Simulation summary

Calculations on the (11-20) LiMoC2 surface (R-3m, No. 166) (6.1-Å-thick slab) with DFT (r2SCAN) yield a vacuum work function of 4.60 eV.

With DFT-PBE, we obtain for the (110) HfTi2N3 surface (I4/mmm, No. 139) (6.5-Å-thick slab) a vacuum work function of 2.49 eV.

With PBE+D3(BJ), we obtain for an atomically thin sheet of NbSSe (P6_3mc, No. 186) (layer count 2) (remark: doubtful) a vacuum work function of 5.62 eV.

With DFT-PBEsol, we obtain for a (111) film of Nb (about 8 Å thick, with Ag for the outermost Nb) a vacuum work function of 4.21 eV.

With DFT-PBE, we obtain for the (010) surface of TaWMo2Si8 (Cmm2) (3.9 Å film) a vacuum work function of 4.42 eV.

Calculations on the (100) TiMoC surface (I-4m2, No. 119) (6.3-Å-thick slab) with DFT (r2SCAN) yield a vacuum work function of 3.96 eV.

With revPBE+D3(BJ), we obtain for the (001) Cu2Zn surface (Cmcm, No. 63) (5.5-Å-thick slab) a vacuum work function of 4.38 eV.

Calculations on the (110) CsCl-type GdCd surface (Pm-3m, No. 221) (5.3-Å-thick slab) with DFT (r2SCAN) yield a vacuum work function of 3.43 eV.

Calculations on the (100) NiCu2 surface (C2/m, No. 12) (15.2-Å-thick slab) with DFT (LDA) yield a vacuum work function of 4.37 eV.

Calculations on the (110) B2 cobalt aluminide surface (14.1-Å-thick slab) with DFT (LDA) yield a vacuum work function of 5.11 eV.

With DFT-PBE, we obtain for the (100) surface of PtPdSi2 (Pmn21) (7.1 Å film) a vacuum work function of 4.77 eV.

With DFT-PBEsol, we obtain for the (110) RuNiAl2 surface (P4/mmm, No. 123) (4.2-Å-thick slab) a vacuum work function of 4.84 eV.